Calculated properties

Q: What does HISS give for V_O near the a-HfO₂/a-InGa₃Zn₂O₈ interface (mixed Ga/In coordination (2 Ga, 1 In), 5.0 Å inside a-InGa₃Zn₂O₈ from interface 2) (remark: one site in one model; a nearby site is lower; a lower state of another sort isn't counted; includes a wider rearrangement of the stack; not converged with the cell's size; a lower structure may be missing; the same calculation in HSE06 missed its lab check)?
A: The effective correlation energy U (charge +1) is -2.70 eV.